RPBE on r2SCAN geometries predicts that dissolved Ir in Ni2Al3 [P-3m1] (rich limits set by the pure elements or spontaneous vacancies, ignoring other compounds) (remark: the same calculation in r2SCAN missed its lab check) has an equilibrium activation energy of diffusion by Ni vacancies, from its most stable site (Ni-rich) of 4.77 eV and an equilibrium activation energy of diffusion by Ni vacancies, from its most stable site (Al-rich) of 3.29 eV.